First-principles data

When the gas-phase protolysis ZrH2Cl2 + H2 → ZrH3Cl + HCl is calculated with ωB97X-D3(BJ), the length of the newly formed Zr–H bond in the first product is 1.84 angstrom, the first-product Mayer bond order for the newly created Zr–H bond is 0.96, the Zr Hirshfeld charge (first product) is 0.70 e, the H-Cl distance (new bond, second product) is 1.28 angstrom and the MBO(H–Cl) for the new bond in the second product is 0.99.